* Pnma LaYO3(001) on R-3m KPrS2(10-14): r²SCAN+rVV10 with HSE06 band edges (remark: 4f levels left out) VBO (LaYO3 relative to KPrS2) -0.496 eV, CBO (LaYO3 relative to KPrS2) 2.78 eV
* FeSi(110) (P2_13)/Ag3PO4(110) (P-43n) stack: r²SCAN+rVV10 with HSE06 band edges VBO (FeSi relative to Ag3PO4) 0.918 eV, CBO (FeSi relative to Ag3PO4) 0.605 eV